Computed values

## CoZr6Br15 (space group Im-3m)
r²SCAN+rVV10 results
band-gap shift per unit pressure: -41.5 meV/GPa
computed volume deformation potential of the band gap a_V: 1.38 eV
computed volume deformation potential of the minimum direct band gap: 1.38 eV
bulk modulus: 33.3 GPa